silver tetrachloroaurate (C2/m) | r2SCAN+D3(BJ) | formation energy -0.5 eV/atom
MoVS2Se2 (P-6m2) | rMS-RPBEl (remark: doubtful: it includes the strain energy of another functional's geometry) | formation energy -0.7 eV/atom
TeAsBr (P3m1) | SCAN+rVV10 | formation energy -0.4 eV/atom
ordered Ga1.5Al0.5O3 (Cmc21) | hybrid DFT (HSE06) | formation energy -2.2 eV/atom
TiCuAg (P6/mmm) | DFT (LDA) (remark: doubtful: it includes the strain energy of another functional's geometry) | formation energy 0.0 eV/atom
Cs2HfI3Cl3 (Fmm2) | SevenNet-l3i5+D3(BJ) (machine-learned potential) | formation energy -1.9 eV/atom
CaIr2Sn7 (I4/mmm) | MS-PBEl (remark: doubtful: it includes the strain energy of another functional's geometry) | formation energy -0.3 eV/atom
Ca2Zn5Al2 (P4/mmm) | hybrid DFT (HSE06) (remark: doubtful: it includes the strain energy of another functional's geometry) | formation energy -0.1 eV/atom
AgBaCoH6 (F-43m) | DFT-PBEsol | formation energy -0.2 eV/atom
Cu7Al (I4/mmm) | PET-OMAD-S (machine-learned potential) | formation energy -0.1 eV/atom
Pb3HgS2Se2 (R3m) | PET-MAD-S 1.6 (machine-learned potential) | formation energy -0.5 eV/atom
CaGaGe (P63/mmc) | DFT-PBEsol | formation energy -0.6 eV/atom
NaLaIn2I6 (R3) | DFT (r2SCAN) | formation energy -1.3 eV/atom
InGa4AlSb6 (Pmm2) | r2SCAN+D3(BJ) (remark: doubtful: it includes the strain energy of another functional's geometry) | formation energy -0.2 eV/atom
AuSnBi (P3m1) | DFT-PBEsol | formation energy -0.1 eV/atom
LuLF (I41/a) | PET-MAD-S 1.6 (machine-learned potential) | formation energy -4.0 eV/atom
Al4SnSiSe2 (I-4) | mBEEF | formation energy -0.3 eV/atom
AuHSe (P-1) | SevenNet-l3i5 (machine-learned potential) (remark: doubtful: it includes the strain energy of another functional's geometry) | formation energy 0.1 eV/atom
In2Ga2Al3Sb7 (R3m) | DFT (r2SCAN) | formation energy -0.2 eV/atom
SrMgLi2Ga2 (P-3m1) | DFT (LDA) (remark: doubtful: it includes the strain energy of another functional's geometry) | formation energy -0.3 eV/atom
ErAuAg4 (F-43m) | DFT-PBEsol (remark: not the ground state) | formation energy -0.2 eV/atom
Hf7Si (I4/mmm) | LAK | formation energy 0.1 eV/atom
Au2AlInO4 (R-3m) | DFT-PBEsol | formation energy -1.4 eV/atom
GePb8C3 (P3m1) | DFT (r2SCAN) | formation energy 0.8 eV/atom